{"compound": "4H-silicon carbide", "system": "Ca_Si defect, 4H polytype, charge -1, spin 1/2, on the quasi-cubic site of Si, about Cs symmetry, nucleus: Si with 4 C at 1.85 to 1.89 Å, 4.44 Å from the atom with the most spin, mean of 2 alike", "method": "PBEsol on HSE06 geometries", "net spin on the atom (in its Voronoi cell) [electrons]": 0.010}
{"compound": "diamond cubic silicon", "system": "Cu_i defect, charge 0, spin 1/2, about Td symmetry, nucleus: Si with 4 Si at 2.36 to 2.39 Å and 1 Cu at 2.71 Å, 2.71 Å from the atom with the most spin, mean of 6 alike", "method": "PBEsol on HSE06 geometries", "remark": "probably depends on the cell's size", "net spin on the atom (in its Voronoi cell) [electrons]": 0.011}
{"compound": "monoclinic HfO2", "space_group": "P21/c", "system": "Ca on Hf's site next to N on O's site, charge 0, spin 1/2, on the O site with 3 Hf at a mean 2.08 Å, about C1 symmetry, nucleus: Hf with 6 O at 2.05 to 2.25 Å and 1 N at 2.40 Å, 2.4 Å from the atom with the most spin", "method": "r²SCAN on HSE06 geometries", "net spin on the atom (in its Voronoi cell) [electrons]": 0.004}
{"compound": "ordered Hf0.5Zr0.5O2", "space_group": "Pc", "system": "Y_Zr–Ga_Hf, polar orthorhombic phase, Hf and Zr in alternate (001) planes, charge -1, spin 1/2, about C1 symmetry, nucleus: Hf with 7 O at 2.03 to 2.29 Å, 2.29 Å from the atom with the most spin", "method": "HSE", "remark": "this charge is never the stable one", "net spin on the atom (in its Voronoi cell) [electrons]": -0.013, "net p spin on the atom (in its PAW sphere) [electrons]": -0.001, "net d spin on the atom (in its PAW sphere) [electrons]": -0.012}